NiCo₄ [Immm], +2% biaxial strain in the (100) plane by MS-B86bl => DOS within ~0.2 eV of E_F 0.884 states/eV per atom, spin polarization near the Fermi level -69.23 %, largest local spin magnetic moment μ_spin 1.865 μB
Al₄NiAg₂ [R3̄m] by LAK => DOS within ~0.2 eV of E_F 0.274 states/eV per atom